Experiment gives Sn (α, Fd-3m) an ionisation energy of 4.51 eV (photothreshold). According to r2SCAN+rVV10, the (100) surface of alpha-Sn [Fd-3m] has an ionization potential of 4.48 eV.
According to r²SCAN, Cd11V(CN2)12 (33-1) [C2/m] has an ionization potential of 3.57 eV.